Calculated properties

LaAs₂P₃ (P2₁/m), point defect Hᵢ; HSE06; transition level above valence band (+1/0) 0.07 eV; transition level below conduction band (+1/0) 0.02 eV
Ruddlesden–Popper In₂La₂BaO₇, point defect F_{O}, Wyckoff position 8j (0.31, 0.31, 0.29); HSE06; transition level above valence band (+1/-1) 3.45 eV; transition level below conduction band (+1/-1) 0.63 eV
FeUSi (101) (Pnma), outermost layer U, subsurface USi; r2SCAN; outer atoms move out from slab middle (U) -0.09 Å
BeAs₂ (C2/c), point defect Te_{As}, Wyck. 8f, x/a = 0.24, y/b = 0.31, z/c = 0.25; HSE06; transition level above valence band (+1/0) 0.98 eV; transition level below conduction band (+1/0) 0.03 eV
Ca2LaNbO6 (R3), Zr on La's site; r2SCAN with HSE06 band edges (remark: further charges may be stable); emission width at 300 K (hole capture at charge 0) 0.68 eV
M'-yttrium tantalate (P2/c), point defect W_{Ta}; HSE06; transition level above valence band (+1/0) 3.70 eV; transition level below conduction band (+1/0) 1.98 eV; transition level above valence band (0/-1) 4.61 eV; transition level below conduction band (0/-1) 1.06 eV; transition level above valence band (-1/-3) 5.59 eV; transition level below conduction band (-1/-3) 0.08 eV
La₂OSeF₂ (101̄4) (R3̄m), outermost layer F, subsurface La, from the bulk band edges; HSE06; electron affinity 1.83 eV
TaGdNaKO₅ (P4/nmm), neutral point defect V_{K}, potassium chemical potential at its upper limit; r2SCAN; unrelaxed formation energy 4.03 eV; change of net moment -1 μB